First-principles data

Within SevenNet-l3i5 (machine-learned potential), Ti2MnIr (P4/mmm) (remark: without LO-TO splitting) is found to have a top optical phonon of 289 cm⁻¹.
Within DFT (PBE), LaAgOS (P3m1) (+4.5% shear strain between [1-100] and [0001]) is found to have an energy relative to the unstrained cell of 1.289 meV/atom and a shear stress of 0.408 GPa.
Sr3Mn2O8 (R-3m) (on the lattice of Ba3Mn2O8) was studied in PBEsol+U, where its net moment equals 0.31 μB per atom.
As1 Ga4 P2 Sb1 (I-4) (+1.6% biaxial strain in the (110) plane) was studied in DFT (PBEsol), where its strain normal to the (110) plane equals -0.828 %.
Within PET-OMat-S (machine-learned potential), Ge1 Ir2 Mg1 (Fm-3m) (remark: without LO-TO splitting) is found to have a top optical phonon of 333 cm⁻¹.
Within DFT (PBE), Li1 Na5 S6 (Amm2) (-2.25% biaxial strain in the (001) plane) is found to have a longest distance from Li to its first shell of neighbours of 2.827 Å and a strain normal to the (001) plane of 1.427 %.
Within GFN1-xTB (tight binding), Mo1 S1 Se3 W1 (P3m1) (+3% biaxial strain in the (0001) plane, other dimensions held) is found to have an energy relative to the unstrained cell of 18.87 meV/atom and a mean in-plane stress, positive in tension of 5.085 GPa.
Within r2SCAN meta-GGA, H1 P1 Zn2 (P-6m2) (at 6 GPa) is found to have a lattice constant a of 3.887 Å, a lattice constant c of 4.560 Å, a density of 4.529 g/cm³, a mean distance to the nearest neighbour of 2.244 Å, a shortest distance from P to its first shell of neighbours of 2.244 Å and a longest distance from P to its first shell of neighbours of 2.280 Å.
Within DFT (PBEsol), RbPbI2Br (Pmmm) (started as Pmmm) is found to have a volume of 43.2 Å³ per atom.
Within PET-MAD-S 1.6 (machine-learned potential), ordered Ga0.2Al0.8Sb (Imm2) is found to have a volume of 29.4 Å³ per atom.
Within DFT (PBEsol), Hf1 O6 Sr2 Zr1 (C2/m) is found to have an energy of formation of -3.46 eV per atom.
Ge10 Si1 Sn1 (Pm) (+0.75% shear strain between [001] and [010]) was studied in PET-OMAD-S (machine-learned potential), where its energy relative to the unstrained cell equals 0.145 meV/atom and its shear stress equals 0.248 GPa.
Within PET-OMat-S (machine-learned potential), Fe1 Mn1 Ni3 Pd3 (Pmm2) is found to have an energy of formation of -0.11 eV per atom.
TiMo2NbS8 (P3m1) was studied in optB88-vdW, where its density of states within about 0.4 eV of the Fermi level equals 0.285 states/eV per atom.
RbYS2 (R-3m) (-2% biaxial strain in the (11-20) plane) was studied in DFT (PBEsol) (remark: without LO-TO splitting), where its top optical phonon equals 279 cm⁻¹.
In experiments on unstrained In6 Se7 (monoclinic, In6Te7 type, P21/m), the band gap is 0.34 eV (indirect). In6 Se7 (P21/m) (+2% uniaxial strain along [100]) was studied in HSE06@PBE (remark: doubtful: the step to a band edge, which was taken from another method's bands, may not hold here), where its calculated band gap equals 0.62 eV.
Sn2OF2 (C2/m) was studied in HSE06@PBE, where its calculated band gap equals 3.04 eV.
Within r2SCAN meta-GGA, C3 Ge3 Sn2 (P3m1) (remark: doubtful: it includes the strain energy of another functional's geometry) is found to have an energy of formation of 0.41 eV per atom.
O8 Ta1 Ti1 V2 (Pm) was studied in revTPSS, where its density of states within about 0.4 eV of the Fermi level equals 0.299 states/eV per atom, its spin polarisation near the Fermi level equals 99.20 % and its largest spin moment on one atom equals 1.445 μB.
NiAs-type MnSe (-1% biaxial strain in the (0001) plane) was studied in DFT-LDA, where its lowest optical phonon at the zone centre (negative if imaginary) equals 117.3 cm⁻¹.
Al1 Ga2 Sb3 (P3m1) was studied in DFT (PBEsol), where its elastic constant C33 equals 104.2 GPa, its elastic constant C44 equals 26.79 GPa, its Poisson's ratio (Hill average) equals 0.257, its Vickers hardness (empirical estimate) equals 4.588 GPa, its longitudinal speed of sound in a polycrystal equals 4.269 km/s and its transverse speed of sound in a polycrystal equals 2.440 km/s.
Ge1 O1 (Cmce) was studied in HSE06 hybrid DFT, where its calculated band gap equals 2.73 eV.
Within DFT (PBE), In2GaAs3 (P3m1) is found to have a calculated band gap of 0.00 eV.
Within DFT (PBE), Dy2NiGa12 (P4/nbm) is found to have a lattice constant a of 6.005 Å and a lattice constant c of 15.40 Å.
Within DFT (PBE), Al1 In2 P3 (P3m1) (-0.8% uniaxial strain along [0001]) is found to have a calculated smallest direct gap of 1.125 eV.
Within DFT (PBEsol), L12 Ni3Pt is found to have an energy of formation of -0.07 eV per atom.
Within r2SCAN meta-GGA, Cu4 In3 Sn1 (Pmm2) (-1.2% uniaxial strain along [001]) is found to have a volume of 17.6 Å³ per atom.
Within DFT (PBE), Ni3 O6 S1 (R3) (spins alternating (10-10) planes) is found to have a volume of 9.6 Å³ per atom.
Within DFT (PBEsol), Al2 As3 Ga2 P1 (P-4m2) (+0.5% biaxial strain in the (001) plane) (remark: doubtful) is found to have a static permittivity of 13.1.
Within DFT (PBE), S1 Te5 Zn6 (Cm) is found to have a lattice constant a of 15.86 Å, a lattice constant b of 4.274 Å, a lattice constant c of 10.18 Å, a density of 5.318 g/cm³, a mean distance to the nearest neighbour of 2.564 Å and a β of the conventional cell of 105.8 °.
Within revPBE+D3, a sheet of In3GaSe4 (+2% biaxial strain in its plane) (remark: doubtful) is found to have an ionization potential of 5.52 eV.
Within HSE06 hybrid DFT, a 2D form of Hf1 Se2 (+2% biaxial strain in its plane) is found to have a calculated smallest direct gap of 2.316 eV.